Simulation summary

Experiment gives P2O5 (Fdd2) a formation enthalpy of -3096 kJ/mol for P4O10 (orthorhombic, 298 K). r²SCAN gives P2O5 (space group Fdd2) a ΔH_f of -2.11 eV/atom.
optB86b-vdW predicts that AuGaI4 (space group #82) has a ΔH_f of -0.27 eV/atom.
r²SCAN predicts that VCoIr (space group #11) has a ΔH_f of -0.27 eV/atom.
r²SCAN+rVV10 predicts that AgIn3As2Se2 (space group P-4m2) has a ΔH_f of -0.42 eV/atom.
r²SCAN predicts that CaIr3Ge2 (space group P6/mmm) has a ΔH_f of -0.56 eV/atom.
r²SCAN+rVV10 predicts that Al6Ge5 (space group #167) has a ΔH_f of 0.05 eV/atom.
r²SCAN predicts that Ba3CaTa2O9 (space group P-3m1) has a ΔH_f of -3.35 eV/atom.
r²SCAN gives CuAlSnS4 (space group #74) a ΔH_f of -0.77 eV/atom.
r²SCAN predicts that wurtz-stannite Li2CdGeO4 has a ΔH_f of -1.94 eV/atom.
r²SCAN predicts that BiScO4 (space group #65) has a ΔH_f of -2.14 eV/atom.
r²SCAN predicts that SrRh4Si3 (space group #123) has a ΔH_f of -0.91 eV/atom.
r²SCAN gives Li2ThN2 (space group #164) a ΔH_f of -1.21 eV/atom.
r²SCAN predicts that Hf2MnB2 (space group #127) has a ΔH_f of -0.65 eV/atom.
When YPb3 (Pm-3m) is measured, the formation enthalpy is -112.1 kJ/mol (direct isoperibol calorimetry). r²SCAN gives YPb3 (space group #221) a ΔH_f of -0.37 eV/atom.
In experiments on Rb2S (Fm-3m), the formation enthalpy is -365 kJ/mol (298 K). r²SCAN gives Ni2In-type Rb2S (space group P63/mmc) a ΔH_f of -1.16 eV/atom.
r²SCANh gives Cu2MgSiSe4 (space group Pmn21) a ΔH_f of -0.70 eV/atom.
r²SCAN predicts that Y2Ni2Ga7Ge (space group #38) has a ΔH_f of -0.54 eV/atom.
r²SCAN+U predicts that Y2V3O9 (space group #4) has a ΔH_f of -3.00 eV/atom.
r²SCAN+rVV10 predicts that BiGaSe3 (space group #11) has a ΔH_f of -0.51 eV/atom.
Measurements on Cu(IO3)2 (phase not stated) find a formation enthalpy of -388 kJ/mol, or -0.447 eV/atom (298.15 K). r²SCAN+U+rVV10 gives α-Cu(IO3)2 a ΔH_f of -0.49 eV/atom.
HSE06 gives Sb2(SeO3)2(SeO4) (space group #15) a ΔH_f of -0.87 eV/atom.
As measured, Mn2O3 (Pbca) has a formation enthalpy of -958 kJ/mol (orthorhombic). r²SCAN+U gives Mn2O3 (space group Pbca) a ΔH_f of -2.02 eV/atom.
r²SCAN gives UCo5 (space group R-3m) a ΔH_f of -0.02 eV/atom.
r²SCAN+rVV10 predicts that Tl2HgGeTe4 (space group #121) has a ΔH_f of -0.24 eV/atom.